First-principles data

Nb-doped SnO2 (P42/mnm, 3.12% of Sn sites substituted, 8.6×10²⁰ cm⁻³), regularly spaced neutral dopants, constrained to the pristine r2SCAN cell, no SO coupling | DFT (r2SCAN) (remark: not checked against measurements; its carriers are neither clearly free nor bound) | mean energy of the minority-spin Nb d level in the conduction band (above the valence band edge) 3.98 eV | bottom of the minority-spin Nb d level in the conduction band (above the valence band edge) 3.55 eV | top of the minority-spin Nb d level in the conduction band (above the valence band edge) 4.26 eV | occupancy f of the Nb-d level in the CB (minority spin) 0.0 % | share on Nb of the minority-spin Nb d level in the conduction band 66 %